First-principles data

BLYP run on rhombohedral calcium metastannate (space group #148), (11-20) surface plane, film thickness 8.3 Å finished: E_vac − E_CBM = 3.6 eV